formula  method  remark  result
SiH2I2 adsorbed on Si-terminated C54-TiSi2(111)  rev-vdW-DF2  a pose with a barely broken bond is lower; some starts fell apart, so it may be short-lived  nearest-neighbour I_ads–Ti_surf distance 3.19 Å; length of the longest I-Si bond within the adsorbed species 2.51 Å; d(Si–H) in the adsorbate 1.49 Å
iodine adatom on the (100) face of TiN with both nitrogen and titanium in the terminating layer  rev-vdW-DF2  -  nearest-neighbour I_ads–Ti_surf distance 2.79 Å